Calculated properties

Crystal & Space group & System & Method & Remark & Result \\
\hline
Hg3S2Se & P3m1 & - & GGA-PBE & without LO-TO splitting & top zone-centre optical mode 253 1/cm \\
Zn2GeSiN4 & P21 & -3% uniaxial strain along [100], other dimensions held & GGA-PBE & - & computed direct gap Eg,dir 2.617 eV \\
monoclinic AlIn2PSb2 & C2/m & - & PET-MAD-S 1.6 (machine-learned potential) & - & mean atomic volume 26 Å³ per atom \\
tetragonal Sr2NaSiI & P4mm & - & GGA-PBEsol & - & C44 1.92 GPa; Voigt-Reuss-Hill Poisson ratio ν_VRH 0.289 \\